Task: estimate the r2SCAN result for W7Ti(010) in Cmmm, orthorhombic (6.7 Å film).
Answer: WF 4.87 eV

Q: What does r2SCAN give for a (110) surface slab of CdZnO2 (about 9 Å thick ({100} on the underlying cubic axes), with Ca for the outermost Cd)?
A: The calculated smallest valence-to-conduction band gap at the same k-point is 1.757 eV.

Q: What does PBEsol give for SnHfGeSiO8 in C2, monoclinic?
A: The heat of formation is -2.30 eV atom⁻¹.

Q: What does r2SCAN give for a free-standing 2D crystal of W2SnTiS4Se4?
A: The DOS within ~0.4 eV of EF is 0.297 states/eV per atom.